Experimentally, unstrained MgSe (hexagonal, P63mc) has a = 4.145, c = 6.723 Å. Experimentally, unstrained MgSe (phase not stated) has a density of 4.21 g/cm³. r2SCAN gives wurtzite magnesium selenide (ε_[1$\bar{1}$00] = +0.75%, uniaxial) a lattice parameter a of 4.236 Å, a c-axis lattice parameter of 6.792 Å, a D$_{calc}$ of 3.267 g/cm^3, a mean nearest-neighbor separation of 2.572 Å, a minimum distance from Mg to its nearest neighbors of 2.572 Å and a longest Mg–neighbour distance in the first coordination sphere of 2.578 Å.

PBEsol+D3(BJ) gives cesium hexafluoroiodate(V) (space group R$\bar{3}$m) (remark: without LO-TO splitting) a highest Γ-point phonon frequency of 546 cm^-1.

PBEsol predicts that InGaAl2N3As (space group Pm, monoclinic) has a cell volume per atom of 14.2 A^3/atom.

optB88-vdW gives TaV3CN (space group Cm) (remark: doubtful: it includes the strain energy of another functional's geometry) an enthalpy of formation of -0.86 eV atom⁻¹.

LAK predicts that HfNb$_{3}$S$_{6}$ (space group R$\bar{3}$) has a calculated energy band gap of 0.91 eV.

BKS (force field) predicts that low quartz (silica) has a ΔE relative to P41212 of -56.81 meV atom⁻¹.

r2SCAN gives TaRu2In (space group P4/mmm) a cell volume per atom of 16.1 A^3/atom.

HSE06+BSE predicts that NaAsTi$_{2}$O$_{6}$ (space group C2/m) has a binding energy E$_{bind}$ of the lowest momentum-direct exciton of 0.458 eV, a lowest optically allowed excitonic transition energy of 2.796 eV and a RI at 589 nm (incl. excitons) of 2.534.

r2SCAN predicts that V$_{3}$B$_{4}$ (space group Immm) (at the lattice parameters of Mo$_{3}$B$_{4}$) (remark: without LO-TO splitting) has a highest Γ-point phonon frequency of 726 cm^-1.

RPA@r2SCAN gives NaBHfO4 (space group I-4) an enthalpy of formation of -2.84 eV atom⁻¹.

MACE-MPA-0 (machine-learned potential) gives K$_{2}$PbSe$_{2}$O$_{8}$ (space group R$\bar{3}$m) an enthalpy of formation of -1.37 eV atom⁻¹.

PET-OMat-S (machine-learned potential) gives LaNi$_{4}$Si (space group Cmmm) an enthalpy of formation of -0.55 eV atom⁻¹.

PBEsol gives ZrTi$_{2}$CuCd$_{2}$ (space group I4/mmm) (at the lattice parameters of ZrTi$_{2}$CuIn$_{2}$) (remark: without LO-TO splitting) a highest Γ-point phonon frequency of 231 cm^-1.

r2SCAN gives ordered Mg$_{0.25}$Cd$_{0.75}$O (space group P$\bar{4}$3m) (ε = +1.5% along [110], all other strain components zero) a strain energy of 1.608 meV atom⁻¹ and a σ (uniaxial, tension positive) of 2.273 GPa.

HSE06 gives chalcopyrite copper gallium telluride (ε = +3% along [110], all other strain components zero) (remark: without LO-TO splitting) a highest Γ-point phonon frequency of 204 cm^-1.

r2SCAN predicts that AgNiP (space group P4/nmm) (at the lattice parameters of MgNiP) has a c-axis resistivity–mean free path product of 10.76 10⁻¹⁶ Ω m².